- VPd12Te3 [P4/mmm]: r2SCAN meta-GGA energy of formation -0.19 eV per atom
- K2MoBr4F2 [Fmmm]: r²SCAN+U+rVV10 energy of formation -1.83 eV per atom